Calculated properties

formula & system & functional & remark & result \\
\hline
Cu(111) (clean surface) & reaction [C2H5S]* + HfCp(NMe2)3 → NMe2* + [C2H5S]Hf(C5H5)(NMe2)2 (HfCp(NMe2)3 = (cyclopentadienyl)tris(dimethylamido)hafnium) at a full inhibitor layer of ethanethiol (bound by EtSH → C2H5S* + ½ H2; 6.1 per nm²), in-plane cell area 1.48 nm² & r2SCAN+rVV10 & not checked against measurements; a higher saddle may lie on the way; a surface atom is drawn up, over an unknown barrier; an inhibitor lifts off the surface, over an unknown barrier; an unconfirmed saddle & transition-state energy referenced to the reactants at infinite separation 2.15 eV; E$_{a}$ from the adsorbed state 2.68 eV \\
bare W(110) & reaction Ta(NMe2)5 → Ta(NMe2)4* + NMe2* (Ta(NMe2)5 = pentakis(dimethylamido)tantalum) at a full inhibitor layer of acetylacetone (enol) (bound by Hacac → C5H7O2* + ½ H2; 2.7 per nm²), 1.48 nm² cell & r2SCAN+rVV10 & not checked against measurements; from a constrained structure, not a true saddle & transition-state energy referenced to the reactants at infinite separation 4.22 eV; E$_{a}$ from the adsorbed state 5.05 eV; increase in TS energy caused by the inhibitor, relative to the uninhibited surface, each at its best site 6.77 eV \\
amorphous HfO$_{2}$ with 6.7 OH/nm² & reaction O-H* + MoO2Cl2 → O-MoO2Cl* + HCl at a full inhibitor layer of ethanol (bound by EtOH + OH* → C2H5O* + H2O; 5.9 per nm²), in-plane cell area 1.19 nm² & rev-vdW-DF2//r2SCAN+rVV10 & not checked against measurements; a surface atom is drawn up, over an unknown barrier; from a constrained structure, not a true saddle; one patch of a glass that a learned potential made; the true top may be higher & transition-state energy referenced to the reactants at infinite separation 0.63 eV; E$_{a}$ from the adsorbed state 1.10 eV; increase in TS energy caused by the inhibitor, relative to the uninhibited surface, each at its best site 1.43 eV \\
amorphous Al$_{2}$O$_{3}$ with 7.2 OH/nm² & reaction [CH3S]* + MoCl5 → Cl* + [CH3S]MoCl4 at a full inhibitor layer of methanethiol (bound by MeSH + OH* → CH3S* + H2O; 4.5 per nm²), in-plane cell area 1.11 nm² & r2SCAN+rVV10 & not checked against measurements; from a constrained structure, not a true saddle; one patch of a glass that a learned potential made; the products lie above the transition state; the slab has a lower form & transition-state energy referenced to the reactants at infinite separation -1.27 eV \\
amorphous Si3N4 with 4.3 NH2 and 4.3 NH per nm² & reaction Mo(NMe2)4 → MoC8H24N4* (in which the surface's N-Si bond parts; Mo(NMe2)4 = tetrakis(dimethylamido)molybdenum), 1.16 nm² cell & optB88-vdW//r2SCAN+rVV10 & r2SCAN+rVV10 missed its lab check on barriers; a structure isn't fully relaxed; its edge-sharing tetrahedra may be unusually reactive; one patch of a glass that a learned potential made; the slab has a lower form & transition-state energy referenced to the reactants at infinite separation 0.50 eV \\
organosilicate glass (SiCOH) with one methyl group to three Si (modelled as Si30C10O55H30) & reaction Si-CH3 + H2 → Si-H + CH4 of one molecule with one Si-CH3 bond, at one 1.84 Å bond picked for a low transition state, with the attacked Si bonded to 3 O and 1 C, and the leaving C to 3 H and 1 Si at angles of 109°, 110° and 115° to the bond & rev-vdW-DF2 on r2SCAN+rVV10 geometries & barely checked against measurements; the glass is a bond-switching model; other bonds change too; probably about 0.2 eV too low, to judge by coupled cluster on molecules & TS energy (relative to the isolated molecule and bare glass) 2.83 eV; activation energy E$_{a}$ from the lowest-energy pre-reaction state at the bond 2.92 eV \\
amorphous SiO$_{2}$ with 4.1 OH/nm² & reaction Ru(PhEt)(Et-chd) → Ru(PhEt)* + Et-chd (Ru(PhEt)(Et-chd) = (1-ethyl-1,4-cyclohexadiene)(ethylbenzene)ruthenium) at a full inhibitor layer of acetic acid (bound by AcOH + OH* → C2H3O2* + H2O; 3.4 per nm²), in-plane cell area 1.45 nm² & HSE06-D3(BJ)//r2SCAN+rVV10 & not checked against measurements; from a constrained structure, not a true saddle; one patch of a glass that a learned potential made; the constraint may raise the top; the slab has a lower form; the true top may be higher & transition-state energy referenced to the reactants at infinite separation 2.27 eV; E$_{a}$ from the adsorbed state 3.12 eV; increase in TS energy caused by the inhibitor, relative to the uninhibited surface, each at its best site 1.91 eV \\
Mo(110) (clean surface) & reaction Mo(NtBu)2(NMe2)2 → Mo(NtBu)2(NMe2)* + NMe2* (Mo(NtBu)2(NMe2)2 = bis(tert-butylimido)bis(dimethylamido)molybdenum) at a full inhibitor layer of acetic acid (bound by AcOH → C2H3O* + O* + ½ H2; 3.9 per nm²), in-plane cell area 1.54 nm² & rev-vdW-DF2//r2SCAN+rVV10 & not checked against measurements; from a constrained structure, not a true saddle & transition-state energy referenced to the reactants at infinite separation 1.30 eV; E$_{a}$ from the adsorbed state 2.12 eV; increase in TS energy caused by the inhibitor, relative to the uninhibited surface, each at its best site 5.31 eV \\